Computed values

LuPt$_{2}$Ge [#63], (130) surface plane
functional: the study of adsorption in BEEF-vdW (on RPBE's structures)
spread of the adsorption energy of H over BEEF-vdW's ensemble: 0.09 eV

nickel orthoborate kotoite, (011) surface plane
functional: the study of adsorption in BEEF-vdW (on RPBE's structures)
spread of the adsorption energy of H over BEEF-vdW's ensemble: 0.18 eV